We ran rVV10 on AsPTe₃ in Cm, monoclinic and found that its incompressibility is 29 GPa.
When Ga₂N₂NbTi₃ in P3m1, trigonal is calculated with GGA-PBEsol, the incompressibility is 177 GPa.
When Al₃Pd₂PtZr₃ in P6̄2m, hexagonal is calculated with SevenNet-0 (machine-learned potential), the incompressibility is 129 GPa.
When Ga4In in C2/m is calculated with r²SCAN, the incompressibility is 47 GPa.
We ran GGA-PBEsol on Al₄CuPd₂ in P4/mmm, tetragonal and found that its incompressibility is 137 GPa.
We ran GGA-PBEsol on GeHfO₈Si₂ in Immm, orthorhombic and found that its incompressibility is 251 GPa.
When AlB₄N₅ in I4̄m2, tetragonal is calculated with GFN1-xTB (tight binding), the incompressibility is 297 GPa.
We ran r²SCAN on NaAgHgSiSeTe3 in P1 and found that its incompressibility is 24 GPa.
When CaInOSr₂ in P4/mmm, tetragonal is calculated with HSE12s, the incompressibility is 44 GPa.
When Cs₂F₆GaRb in C2/m, monoclinic is calculated with PET-MAD-S 1.6+D3(BJ) (machine-learned potential), the incompressibility is 41 GPa.
When AuPb in P2₁/m, monoclinic is calculated with PET-OMat-S (machine-learned potential), the incompressibility is 60 GPa.
We ran r²SCAN on Co₄GdLaLu₂Si₄ in Imm2, orthorhombic and found that its incompressibility is 74 GPa.
When AtLa₃O₄ in P4/mmm, tetragonal is calculated with PET-MAD-S 1.6 (machine-learned potential), the incompressibility is 50 GPa.
When AgAlHg₂S₂Se₂ in Cm, monoclinic is calculated with PET-MAD-S 1.6 (machine-learned potential), the incompressibility is 41 GPa.
We ran PET-OMat-S (machine-learned potential) on ordered Cd₀.₅Hg₀.₅MnTe₂ in P3m1, trigonal (remark: not the ground state) and found that its incompressibility is 35 GPa.
When B₆Hf₂Mg in P6/mmm, hexagonal is calculated with GGA-PBEsol, the incompressibility is 223 GPa.